{"formula": "B2H6 on the hydroxylated (-111) facet of monoclinic-phase ZrO2 bearing 4.5 bridging OH nm⁻²", "case": "coverage 0.75 per nm², reacted: 1 of its B on 1 O, 1 of its H on 1 Zr, 1 of its B on 1 Zr, rearranged, and in the adsorbate 1 B-H bond opened, and in the surface 1 Zr-O bond opened and 1 Zr-O bond formed", "xc": "RPBE-D3//r2SCAN+rVV10", "remark": "not checked against measurements; other products may be lower", "reactive adsorption energy from the gas (negative if exothermic) [eV]": -0.88}
{"formula": "rutile TiO2 with 1 Sn for Ti in 8 formula units", "case": "(001) film at -2% biaxial strain, space group C2/m, the ideal rutile cell's axes a ≤ b", "xc": "PBEsol", "remark": "not checked against measurements; functionals give different space groups", "lattice constant a [Å]": 4.530, "lattice constant b [Å]": 4.530, "lattice constant c [Å]": 3.015, "volume per formula unit [Å³]": 30.94, "largest deviation of a cell angle from 90° [degrees]": 0.3}
{"formula": "Br-passivated Si(111)", "case": "reaction H(g) + Br* → HBr(g) (abstraction by a radical) at a surface Si atom, A = 1.15 nm² per surface cell", "xc": "HSE06-D3(BJ)//r2SCAN+rVV10", "remark": "r2SCAN+rVV10 missed its lab check on barriers; a structure isn't fully relaxed; its electronic state is in doubt", "activation barrier (from the adsorbed state) [eV]": 0.00, "transition-state energy (relative to the separated reactants) [eV]": -0.32, "reverse barrier (from the adsorbed products) [eV]": 0.37}
{"formula": "germanium–technetium neutral-atom pair in isolation", "case": "collision: head-on, energy: CM frame, electronic state: lowest found", "xc": "scalar-relativistic MP2", "remark": "not checked against measurements", "distance of closest approach (at 1 eV) [Å]": 1.756, "distance of closest approach (at 3 eV) [Å]": 1.687, "distance of closest approach (at 10 eV) [Å]": 1.546, "distance of closest approach (at 30 eV) [Å]": 1.345, "distance of closest approach (at 100 eV) [Å]": 1.089, "distance of closest approach (at 300 eV) [Å]": 0.848}
{"formula": "the gas-phase dissociative ionization e⁻ + AsF2Br → AsF2⁺ + Br + 2 e⁻", "xc": "ωB97M-V//ωB97X-D3(BJ)", "remark": "not checked against measurements", "thermochemical threshold energy at 0 K [eV]": 11.79}
{"formula": "the reaction CHCHCHCC* → CCHCHCC* + H* on Mo(111)", "xc": "optB88-vdW//rev-vdW-DF2", "remark": "the same calculation in rev-vdW-DF2 missed its lab check", "activation barrier from the adsorbed reactant [eV]": 0.77}
{"formula": "Ru(0001): cyclo[CH(CH3)CH2CH2CH2CH2]* → cyclo[C(CH3)CH2CH2CH2CH2]* + H*", "xc": "r2SCAN+rVV10//rev-vdW-DF2", "remark": "not checked against measurements", "reaction energy (each species adsorbed separately) [eV]": -0.14}
{"formula": "amorphous gallium zinc oxide with an atomic Ga:Zn ratio of 1:2", "case": "O atom (bonded to 4 Zn; 3.61 Å from the defect) at interstitial H (charge -1; as a hydroxyl; nearest metals Ga at 2.3 Å, Ga at 2.5 Å, Ga at 2.6 Å, Zn at 3.1 Å and Zn at 3.1 Å)", "xc": "r2SCAN", "remark": "not checked against measurements; a learned potential made the glass; metals trap two of the electrons, and in HSE06 such forms are almost never as stable as charge +1; without the cell's charged background, about 0.2 eV higher per unit of positive charge; with the core hole its sign may differ", "initial-state O 1s binding-energy shift (relative to its element's mean in the defect-free film) [eV]": -0.42, "initial-state O 1s binding-energy shift (relative to the same atom without the defect) [eV]": -0.07}
{"formula": "w-aluminum nitride", "case": "Fe-on-Al substitution", "xc": "r2SCAN", "distance from the Fe atom to its nearest neighbour, N (charge -1) [Å]": 2.02, "displacement of the Fe atom from the lattice site (charge -1) [Å]": 0.01}
{"formula": "the coincidence interface of Al-terminated θ-CuAl2(001) with two sheets of graphene", "case": "matched at 3:20 surface cells, rotated by 15°, graphene strained by 3.5% and -0.4%", "xc": "r2SCAN+rVV10", "remark": "the same calculation in r2SCAN missed its lab check; an idealized interface; the partner is strained, as a thick film wouldn't be; a lower structure may exist", "work of adhesion [J/m²]": 0.35}
{"formula": "*CH3NH2 → *CH3NH + *H on RuAl(100) (Al-terminated)", "xc": "harmonic transition-state theory on r2SCAN+rVV10//rev-vdW-DF2", "remark": "the same calculation in rev-vdW-DF2 missed its lab check on barriers; the program warned about an electronic state", "log10 of the forward rate constant in s⁻¹ (200 °C)": 3.6, "log10 of the forward rate constant in s⁻¹ (300 °C)": 5.2, "log10 of the forward rate constant in s⁻¹ (400 °C)": 6.4}
{"formula": "4H-silicon carbide", "sg": "No. 186", "case": "Ti interstitial", "xc": "HSE06", "remark": "a lower state may be missing; less sure for a partly filled d or f shell; a charge may not be stable; the host's gap may be too narrow; this method missed its lab check", "transition level above valence band (+4/+3) [eV]": 0.22, "transition level below conduction band (+4/+3) [eV]": 2.92}